First-principles data

compound	space group	system	method	remark	lowest optical-branch frequency at the BZ center (negative for an imaginary mode) [1/cm]
Cr2Nb2C3Si	P3m1	-	PET-OMat-S (machine-learned potential)	-	63.92
CdZnO2	R3m	+3% biaxial strain in the (10-10) plane	DFT (LDA)	-	60.01
ZnO	P42/mnm	-	DFT-PBEsol	-	37.80
Zn3Mg5SSe7	R3m, #160	-	PET-OMat-S (machine-learned potential)	-	22.68
V4HfCN4	R3m	-	MACE-MPA-0 (machine-learned potential)	-	79.82
TiSiC2	P3m1, #156	+1.6% biaxial strain in the (11-20) plane, other dimensions held	MACE-MPA-0 (machine-learned potential)	-	187.8
PtS2 (platinum sulfide)	P-3m1, #164	-	PBE+D3(BJ)	-	294.7
hcp Hf	-	-	PET-OMAD-S (machine-learned potential)	-	76.23
MoSn2 intermetallic	P6222, #180	+1.6% biaxial strain in the (0001) plane, other dimensions held	SevenNet-l3i5 (machine-learned potential)	doubtful: it relaxed to a cell whose proportions differ from the given one's by over 8%	-99.12
CdCsI2Br	Pmmm, #47	+2.4% uniaxial strain along [010]	DFT (LDA)	-	26.71
rutile SnO2	P42/mnm, #136	+3% biaxial strain in the (001) plane, other dimensions held	PET-MAD-S 1.6 (machine-learned potential)	-	127.1
ordered Ga0.75Al0.25As	P-4m2, #115	-	PET-OMat-S (machine-learned potential)	-	64.96